First-principles data

| Crystal | Symmetry | Case | Method | Remark | Result |
|---|---|---|---|---|---|
| polar o-phase (Pca21) Hf0.5Zr0.5O2 (001) film with 8 layers of metal ions and vacuum on both sides | - | polar c axis, layer-by-layer Hf/Zr ordering, coverage of 2 H2O on each face with 1 H⁺ relocated from the positive to the negative face, both per 26 Å² | r2SCAN+rVV10 | not checked against measurements | surface energy σ (mean of both faces, relative to the crystal and free H2O at 0 K) -0.19 J/m^2; energy with respect to the bulk monoclinic (P21/c) phase and isolated H2O at 0 K -0.1 meV per cation; ΔE_bulk of the parent phase relative to the m-phase (P21/c) 39.3 meV per cation |
| unsupported 2-cation-layer ZrO2 (110) slab cleaved from the centrosymmetric orthorhombic Pbcn phase | - | indices based on a 5.0 × 5.6 × 5.2 Å unit cell, bare surfaces, symmetry preserved | one-shot HSE06 on r2SCAN+rVV10 orbitals and geometries | not checked against measurements; the Pbcn crystal isn't quite a minimum; keeps its phase only while its symmetry is held | surface energy σ (mean of both faces) 1.31 J/m^2; relative energy ΔE referenced to monoclinic P21/c bulk 908.2 meV per cation |
| (100) Al2 Cu1 surface | I4/mcm, no. 140 | outer planes as cut: Al2/Cu2/Al2/Al2 at depths of 0.0/1.0/1.9/3.0 Å, axes: 6.0 × 6.0 × 4.9 Å | RPBE//rev-vdW-DF2 | not checked against measurements | surface energy σ 1.23 J/m^2 |
| slab model of the monoclinic HfO2 (-101) surface (P21/c, free-standing, 8 cation layers) | - | under +3% biaxial strain, clean surfaces | one-shot HSE06 on r2SCAN+rVV10 orbitals and geometries | not checked against measurements | surface energy σ (mean of both faces, relative to the equally strained crystal) 1.33 J/m^2; E_rel (ref. bulk m-phase, P21/c, at zero strain) 461.4 meV per cation; E_rel of the parent bulk at equal strain (ref. unstrained bulk m-phase, P21/c) 78.3 meV per cation |
| free-standing wurtzite (P6_3mc) GaN(10-10) slab with 6 cation layers | - | double-sided adsorption, 2 HF per side per (2×1) cell of 33 Å² | one-shot HSE06 on r2SCAN+rVV10 orbitals and geometries | not checked against measurements | surface energy σ (mean of both faces, relative to the crystal and free HF at 0 K) -0.74 J/m^2; E_rel (refs. bulk P63mc WZ and free HF, 0 K) -127.1 meV per cation; ΔE_ads per HF vs. the bare slab (exothermic if negative) -2.610 eV |
| (101) Si1 Ti1 surface | Pnma, no. 62 | outer planes as cut: Ti/TiSi/Si/Si at depths of 0.0/1.0/1.4/2.2 Å, axes: 6.5 × 3.6 × 5.0 Å | RPBE//rev-vdW-DF2 | not checked against measurements | surface energy σ 2.11 J/m^2 |
| free-standing wurtzite (P6_3mc) ZnO(10-10) slab with 6 cation layers | - | oxygen added in peroxide form, 1 O per side in a 34 Å² (2×1) cell | LDA on r2SCAN+rVV10 geometries | not checked against measurements | surface energy σ (mean of both faces, relative to the crystal and free O2 at 0 K) 1.48 J/m^2; E_rel (refs. bulk P63mc WZ and free O2, 0 K) 258.9 meV per cation; peroxide formation energy per added O, referenced to the clean slab and O2 (negative = exothermic) 0.730 eV; absolute value of the vacuum-level discontinuity across the film 0.00 eV |